formula, system, method, remark, result
α-cristobalite SiO2(101) with 4.9 single silanols per nm², "etch step (*O)3SiCl + HF(g) → (*O)2SiClF + *OH (HF breaking the Si-O back bond), 1.63 nm² cell", transition-state theory on RPBE//r2SCAN+rVV10, r2SCAN+rVV10 missed its lab check on barriers, "log10 of the rate of crossing the barrier in s⁻¹ (from the gas at 1 Torr, per free site, 25 °C) -20.0; log10 of the rate of crossing the barrier in s⁻¹ (from the gas at 1 Torr, per free site, 250 °C) -10.4; log10 of the rate of crossing the barrier in s⁻¹ (from the gas at 1 Torr, per free site, 600 °C) -5.3; log10 of the rate constant of crossing the barrier in s⁻¹ (from the adsorbed state, 25 °C) -14.9; log10 of the rate constant of crossing the barrier in s⁻¹ (from the adsorbed state, 250 °C) -3.2; log10 of the rate constant of crossing the barrier in s⁻¹ (from the adsorbed state, 600 °C) 3.0"
(111) surface of silicon with one H atop every top-layer Si atom, "etch step (*Si)3SiH + MeOH(g) → (*Si)3Si(OCH3) + H2(g) (MeOH replacing H), periodic surface cell, 1.15 nm² in area", transition-state theory on RPBE//r2SCAN+rVV10, r2SCAN+rVV10 missed its lab check on barriers, "log10 of the rate of crossing the barrier in s⁻¹ (from the gas at 1 Torr, per free site, 25 °C) -28.5; log10 of the rate of crossing the barrier in s⁻¹ (from the gas at 1 Torr, per free site, 250 °C) -15.7; log10 of the rate of crossing the barrier in s⁻¹ (from the gas at 1 Torr, per free site, 600 °C) -8.6"
clean Si(001)-2×1, "reaction SiH3Cl(g) → SiH2Cl* + H* (dissociative adsorption; SiH2Cl goes to the Ge atom and H to the Si atom) at neighbouring atoms of two dimers in one row (bare Si and bare Ge), 2.36 nm² cell", transition-state theory on RPBE//r2SCAN+rVV10, "r2SCAN+rVV10 missed its lab check on barriers; a state with two lone dangling bonds may have a lower, spin-polarized form", "log10 of the rate of crossing the barrier in s⁻¹ (from the gas at 1 Torr, per free site, 400 °C) -2.6; log10 of the rate of crossing the barrier in s⁻¹ (from the gas at 1 Torr, per free site, 600 °C) -1.6; log10 of the rate of crossing the barrier in s⁻¹ (from the gas at 1 Torr, per free site, 800 °C) -0.9; log10 of the rate of crossing the barrier in s⁻¹ (from the gas at 1 Torr, per free site, 1000 °C) -0.4"